gas-phase reaction LaCp3(NHMe2) → LaCp3 + HNMe2 by a collision-limit estimate on CCSD(T)//PBE0-D3(BJ) (remark: not checked against measurements) → log10 of an upper bound on the high-pressure rate constant in s⁻¹ (200 °C) 8.7, log10 of an upper bound on the high-pressure rate constant in s⁻¹ (300 °C) 10.4, log10 of an upper bound on the high-pressure rate constant in s⁻¹ (400 °C) 11.5
N-doped amorphous Ga-Zn-O (one N_O, Ga:Zn = 1:5) by DD-PBE0 (remark: a learned potential made the glass; not checked against measurements, and a related check on crystals missed; a single hole may be bound too weakly) → standard deviation over sites of the transition level (+1/0) 0.54 eV, standard deviation over sites of the transition level (0/-1) 0.33 eV, standard deviation over sites of the transition level above valence band (+1/0) 0.56 eV, standard deviation over sites of the transition level above valence band (0/-1) 0.34 eV
HF adsorbate on Si(111) with a complete Si–OH termination layer, coverage 0.87 per nm², intact by r2SCAN+rVV10 (remark: not checked against measurements; an idealized termination) → adsorption energy (negative if bound) -0.80 eV
HBr adsorbed on β-Si3N4(0001) with 6.0 OH and 6.0 NH per nm², coverage 0.67 per nm², intact by r2SCAN+rVV10 (remark: the surface is metastable, as it has a lower form) → shortest hydrogen bond (Br-H···O, from the adsorbate's H to the acceptor) 1.67 Å, largest change in Br-H bond length on adsorption 0.052 Å
Ti (P6₃/mmc, hexagonal), diffusion of interstitial oxygen, in the fastest direction, nearly isotropic, under 1 bar of O2, as if the solution stayed dilute and no compound formed by PBEsol + harmonic transition-state theory on rescaled r2SCAN geometries and vibrations (remark: the same calculation in r2SCAN missed its lab check on diffusivities; beyond the dilute limit, so only a formal value) → log10 of the permeability in atoms/(m s) (100 °C) 66.8, log10 of the permeability in atoms/(m s) (400 °C) 45.0, log10 of the permeability in atoms/(m s) (800 °C) 35.0
c-BN, substitutional chlorine on the nitrogen site, charge +2, no free-carrier scattering by PBEsol (partly with r2SCAN force constants) + T-matrix and Boltzmann transport (remark: the same calculation in r2SCAN missed its lab check on dopants that give free carriers; the defect's scattering is probably a little low; from a small supercell, whose images affect the defect strongly) → lattice thermal conductivity at 300 K (1e17 defects/cm³) 867 W/(m K), lattice thermal conductivity at 300 K (1e18 defects/cm³) 851 W/(m K), lattice thermal conductivity at 300 K (1e19 defects/cm³) 745 W/(m K), lattice thermal conductivity at 300 K (1e20 defects/cm³) 452 W/(m K), lattice thermal conductivity at 300 K (1e21 defects/cm³) 194 W/(m K)
tetragonal (P4mm) BaTiO₃(001) sandwiched between SrO-terminated SrRuO₃(001) electrodes under short-circuit conditions, 17 cation planes thick, ending in TiO2, cubic perovskite SrRuO3 strained to fit the film, abrupt single-domain model, with Hf in place of all the outermost cations at its top interface, polarized away from the top interface by LDA on r2SCAN+rVV10 geometries (remark: not checked against measurements; a band edge may be pinned at the Fermi level) → out-of-plane electric field in the film (negative if it opposes the polarization) -1.8 MV/cm
wurtzite Al0.75Sc0.25N with Ge on 12.5% of the cation sites and compensating vacancies on 4.17% of the cation sites, stress-free, one quasi-random Al28Sc12Ge6N48 cell, single domain by r2SCAN+rVV10 (remark: this method missed its lab check) → piezoelectric constant d33 12.6 pm/V, piezoelectric constant d31 -4.2 pm/V, piezoelectric constant d15 -2.9 pm/V, piezoelectric constant d33,f of a clamped film (along c) 8.86 pm/V
gas-phase reaction AlH3(NH2Me) → AlH3 + MeNH2 by CCSD(T)//PBE0-D3(BJ) → bond dissociation enthalpy at 298 K 128.3 kJ/mol
electron-induced heterolytic cleavage C₂F₃Br → CF₂CBr⁺ + F⁻ in the gas phase, parent molecule: bromotrifluoroethylene by B2GP-PLYP-D3(BJ)//ωB97X-D3(BJ) (remark: not checked against measurements; a ground state's spin is unsure) → thermochemical threshold energy at 0 K 10.78 eV
a-SiO₂ (4.1 OH/nm²), C atom (in C3H9Si; bonded to 3 H and Si; one of 3 alike) of the adsorbed product of the step O-H* + SiMe3Cl → O-SiMe3* + HCl, coverage 0.69 per nm² by r2SCAN+rVV10 (remark: one small patch, and a learned potential made the glass; the surface is metastable, as it has a lower form; the product may have lower forms) → bond length C-H 1.09 Å, bond length C-Si 1.86 Å, height above the adsorbate-free surface's top heavy atom 1.7 Å
Ga₂O₃ in the amorphous phase, H atom (of a hydroxyl; nearest O at 0.981 and 1.85 Å; its O has Ga at 1.92 Å (which has 4 O), Ga at 2.06 Å (5 O)) at interstitial H (charge -1; as a hydroxyl; nearest metals Ga at 2.4 Å, Ga at 2.5 Å, Ga at 2.5 Å, Ga at 2.6 Å and Ga at 2.9 Å) by r2SCAN meta-GGA (remark: such values missed their lab check, which had only other elements; a learned potential made the glass; metals trap two of the electrons, and in HSE06 such forms are almost never as stable as charge +1) → quadrupole coupling C_Q of ²H 0.240 MHz, field-gradient asymmetry η 0.05